Within RPBE on r2SCAN+rVV10 geometries, a short-circuited W(110)/Hf0.5Zr0.5O2(001)/W(110) capacitor with a polar Pca2_1 film (single-domain ordered alloy film of 8 cation planes at a biaxial strain of -1%, atomically sharp contacts to bcc tungsten strained to match it, polarization with respect to the cubic fluorite phase) (remark: the same calculation in r2SCAN+rVV10 missed its lab check; includes any change in the interface's bonding) is found to have a change in the interfacial barrier E_C − E_F on ferroelectric switching (P away from minus toward the electrode) of -0.38 eV.
a shorted FeCAP made of (001)-oriented Pca21 Hf0.5Zr0.5O2 and (111)-oriented, titanium-terminated TiN electrodes (8 cation planes thick, ordered alloy, rock-salt TiN strained to fit the film, abrupt single-domain model, polarization counted from cubic fluorite, with 1/2 F added for each outermost cation at its top interface, at the bottom electrode) was studied in LDA on r2SCAN+rVV10 geometries (remark: the same calculation in r2SCAN+rVV10 missed its lab check; sensitive to spin; includes any change in the interface's bonding), where its change in the interfacial barrier E_C − E_F on ferroelectric switching (P away from minus toward the electrode) equals 0.43 eV.